Calculated properties

Formula	Space group	System	Theory	Remark	Isotropic component of the ⁹¹Zr hyperfine tensor [MHz]
m-ZrO2	-	complex of zirconium-site aluminum and oxygen-site nitrogen, charge +1, spin 1/2, on the O site with 3 Zr at a mean 2.09 Å, about C1 symmetry, nucleus: Zr with 7 O at 2.01 to 2.36 Å, 3.28 Å from the atom with the most spin	DD-PBE0 on HSE06 geometries	this charge is never the stable one; the isotropic part is numerically unsure by about 3 MHz; the isotropic part lacks core polarization	-9.09
ordered Hf0.5Zr0.5O2	Pc	complex of zirconium-site aluminum and hafnium-site titanium, polar orthorhombic phase, Hf and Zr in alternate (001) planes, charge -2, spin 1/2, about C1 symmetry, nucleus: Zr with 7 O at 2.05 to 2.23 Å, 3.4 Å from the atom with the most spin	hybrid DFT (HSE06)	hardly checked against measurements for such a metal; the isotropic part is numerically unsure by about 3 MHz; the isotropic part lacks core polarization	-6.28